First-principles data

| formula | space group | system | theory | remark | result |
|---|---|---|---|---|---|
| aqueous-phase [Mn(C6H5O7)(H2O)3] | - | octahedral, quintet, ligand bound by 1 alcohol O and 2 carboxyl O, protonated at carboxyl O; ligand, in any protonation state: citrate | B3LYP-D4/C-PCM with no outer waters | - | bond length between Mn and the ligand's alcohol O 1.823 Å; length of the shortest bond between Mn and a carboxyl O of the ligand 1.937 Å; longest Mn–O coordination bond length to a carboxyl donor atom 2.136 Å; shortest Mn–OH2 bond length 2.021 Å; maximum Mn–O distance to coordinated water 2.226 Å |
| pristine Cu2O (111) facet | - | C atom (bonded to 3 H and C) of intact adsorbed EtOH, θ = 0.81 nm⁻² | r2SCAN on r2SCAN+rVV10 geometries | another termination may be more stable; the surface is metastable, as it has a lower form; includes a rearrangement of the slab | C Bader charge (ground state) -0.01 e; atoms-in-molecules (AIM) charge on C with the core vacancy present and its charge counted -1.13 e; Bader electrons gained by the adsorbate upon core-hole creation (overestimates the charge transfer) 0.14 |
| diamond cubic silicon | No. 227 | Pt–Li complex (Pt_Si–Li_i), charge -1, spin 1, about Cs symmetry, nucleus: Si with 4 Si at 2.35 to 2.37 Å, 3.72 Å from the atom with the most spin, mean of 2 alike | HSE06 | the ground state is unsure; sensitive to the k-mesh; rough, as it's sensitive to the k-mesh; the isotropic part lacks core polarization | smallest-magnitude principal value of the ²⁹Si hyperfine tensor -15.1 MHz; intermediate-magnitude principal value of the ²⁹Si hyperfine tensor -16.0 MHz; ²⁹Si HF tensor principal value A_ii (largest in magnitude) -20.8 MHz |
| amorphous gallium-zinc oxide (5:1 Ga:Zn) | - | O atom (of a hydroxyl; neighbours Ga at 1.89 Å (which has 4 O), Zn at 2.02 Å (4 O), Zn at 2.20 Å (5 O); H at 1.007 Å; 1.01 Å from the defect) at interstitial H (charge +1; as a hydroxyl; nearest metals Ga at 2.4 Å, Zn at 2.5 Å, Zn at 2.5 Å, Ga at 2.6 Å and Ga at 2.8 Å), 1 eV broadening, energies calibrated against the measured ZnO peak | LAK with a full core hole on r2SCAN geometries | not checked against measurements; a learned potential made the glass | O K-edge XAS peak cross-section (1st of 3 peaks) 0.95 Mb; oxygen K-edge photoabsorption cross section at peak 2 of 3 1.33 Mb; σ_peak (O K-edge XAS, peak 3 of 3) 1.40 Mb |